Calculated properties

When the (110) surface of zinc-blende InSb in F-43m (6.9 Å film) is calculated with DFT (LDA), the electron affinity is 4.74 eV. When it is measured, the electron affinity is 4.59 eV (single crystal, (110) face, photoelectric threshold minus gap).
When the (110) surface of 3C-SiC in F-43m (6.2 Å film, hydrogen-capped) is calculated with HSE06+D3(BJ), the electron affinity is 2.38 eV.
When a (11-20) slab of scandium aluminum nitride (Sc₃AlN₄) in R-3m (6.2 Å thick layer) is calculated with DFT-r2SCAN, the mean distance to the nearest neighbour is 1.995 Å, the distance between the film's outermost nuclei is 4.615 Å and the shortest distance between two atoms is 1.873 Å.
When lithium gold nickel oxide (Li₂AuNiO₄) in I-4m2 is calculated with PW91, the calculated band gap is 0.00 eV.
We ran DFT (LDA) on the (11-20) surface of AlInN2 in R-3m (6.1 Å film) and found that its mean distance to the nearest neighbour is 1.964 Å, its distance between the film's outermost nuclei is 4.931 Å and its shortest distance between two atoms is 1.887 Å.
When the L10 AuPd(1 1 0) surface (8.0 Å thick layer) is calculated with DFT-PBEsol, the surface energy is 1.60 J/m2.
When a neutral vacant N site (site 5 of 6) in indium aluminum nitride (InAl₅N₆) in Cm (supercell of 36 atoms) is calculated with DFT-PBE, the calculated widest gap near the Fermi level is 1.984 eV and the calculated gap between filled and empty levels is 0.000 eV.
We ran DFT-r2SCAN on Si incorporated on the Sb sublattice in sodium tin antimonide (NaSnSb) in P6₃mc (1 in every 8 substituted) (remark: doubtful) and found that its substitution energy is 1.00 eV.
When a neutral Si vacancy (site 3 of 3) in Ge7Si3 in Cm (30-atom cell, Si-rich) is calculated with SevenNet-l3i5 (machine-learned potential), the formation energy is 1.86 eV.
When the (100) surface of LaFeSi in P4/nmm (4.0 Å film) is calculated with DFT-r2SCAN (remark: doubtful), the density of states within about 0.2 eV of the Fermi level is 1.216 states/eV per atom.
When an isolated sheet of 1T-SSeTi (2-layer slab) is calculated with DFT (LDA), the cleavage energy is 0.30 J/m2.
When an isolated sheet of Al₆S₂Se₃Te is calculated with HSE06@PBE (remark: doubtful), the electron affinity is 3.65 eV.